Relaxed structures from a DFT study of the recoil ejection of HfF from the surface of hydroxylated monoclinic HfO2(001), with 7.6 bridging OH per nm², then modified (added HF: 5.7 per nm²)

They can include metastable forms, forms that only their symmetry keeps from distorting, and reference structures, such as a clean host or a free molecule. Many lattices were held, and may come from another functional. Learned potentials proposed many of the starting structures, and made any amorphous part.

A slab (6 F, 22 H, 32 Hf and 72 O atoms), relaxed in r2SCAN with the first 36 atoms held:
132
Lattice="10.179 0 0 0 10.3684 0 0 0 25.8" pbc="T T F"
H 3.292 1.962 2
H 8.381 1.962 2.001
H 3.289 7.146 2
H 8.379 7.145 2
O 3.831 1.323 2.473
O 8.92 1.323 2.473
O 3.829 6.508 2.472
O 8.919 6.507 2.472
H 0.565 0.193 2.641
H 5.654 0.192 2.641
H 0.564 5.377 2.64
H 5.653 5.374 2.643
O 4.339 3.886 2.775
O 9.429 3.885 2.775
O 4.34 9.069 2.774
O 9.429 9.069 2.774
O 1.188 0.791 3.1
O 6.277 0.791 3.099
O 1.187 5.975 3.099
O 6.276 5.973 3.1
Hf 2.993 4.966 3.691
Hf 8.083 4.966 3.691
Hf 2.994 10.15 3.691
Hf 8.083 10.15 3.691
Hf 5.069 2.405 3.925
Hf 10.159 2.406 3.925
Hf 5.069 7.59 3.924
Hf 10.158 7.59 3.924
O 1.733 3.438 4.218
O 6.823 3.437 4.218
O 1.733 8.621 4.218
O 6.823 8.621 4.218
O 3.591 1.225 5.029
O 8.681 1.225 5.029
O 3.591 6.409 5.028
O 8.681 6.409 5.028
O 4.034 3.891 5.299
O 9.124 3.891 5.299
O 4.035 9.073 5.294
O 9.124 9.073 5.294
O 0.802 1.669 5.848
O 5.892 1.668 5.848
O 0.801 6.854 5.849
O 5.89 6.854 5.849
Hf 2.463 2.778 6.189
Hf 7.552 2.778 6.189
Hf 2.465 7.959 6.188
Hf 7.555 7.959 6.188
Hf 4.711 0.204 6.645
Hf 9.801 0.204 6.645
Hf 4.71 5.392 6.649
Hf 9.8 5.392 6.649
O 1.334 4.303 6.893
O 6.424 4.303 6.893
O 1.329 9.481 6.896
O 6.419 9.481 6.896
O 3.124 1.329 7.613
O 8.213 1.329 7.613
O 3.134 6.51 7.605
O 8.223 6.51 7.605
O 3.632 3.833 7.845
O 8.722 3.833 7.845
O 3.624 9.015 7.833
O 8.714 9.015 7.833
O 0.325 0.824 8.535
O 5.414 0.824 8.535
O 0.347 6.023 8.546
O 5.437 6.023 8.546
Hf 2.071 4.93 8.799
Hf 7.161 4.93 8.799
Hf 2.076 10.148 8.792
Hf 7.166 10.148 8.792
Hf 4.278 2.38 9.239
Hf 9.368 2.38 9.239
Hf 4.284 7.573 9.227
Hf 9.373 7.573 9.227
O 0.964 3.339 9.428
O 6.054 3.339 9.428
O 0.929 8.603 9.478
O 6.019 8.603 9.478
O 2.684 1.272 10.246
O 7.773 1.272 10.246
O 2.715 6.459 10.199
O 7.804 6.459 10.199
O 3.209 3.965 10.411
O 8.299 3.965 10.411
O 3.218 9.156 10.371
O 8.307 9.156 10.371
O 4.984 1.76 11.157
O 10.073 1.76 11.158
O 4.959 7.01 11.195
O 10.049 7.01 11.195
Hf 1.635 2.766 11.431
Hf 6.725 2.766 11.431
Hf 1.671 7.952 11.368
Hf 6.761 7.952 11.368
F 0.569 4.53 11.553
F 5.659 4.53 11.552
Hf 3.844 0.193 11.832
Hf 8.933 0.193 11.832
Hf 3.789 5.436 11.828
Hf 8.878 5.436 11.828
O 0.568 9.564 12.031
O 5.658 9.564 12.031
H 1.117 10.189 12.56
H 6.206 10.189 12.56
O 2.185 1.148 12.701
O 7.275 1.148 12.701
O 2.96 3.759 12.816
O 8.05 3.759 12.816
O 2.179 6.423 12.752
O 7.269 6.423 12.752
O 2.979 8.875 12.799
O 8.069 8.875 12.799
H 1.418 5.975 13.168
H 6.508 5.975 13.168
H 2.311 1.341 13.639
H 7.401 1.341 13.639
O 0.65 2.969 13.624
O 5.739 2.969 13.624
F 4.746 5.576 13.616
F 9.835 5.576 13.616
F 4.448 0.75 13.707
F 9.538 0.751 13.707
H 2.679 3.782 13.739
H 7.769 3.783 13.739
H 3.116 8.523 13.684
H 8.205 8.523 13.684
H 0.044 2.197 13.762
H 5.134 2.197 13.762
H 0.15 3.798 13.757
H 5.239 3.798 13.757
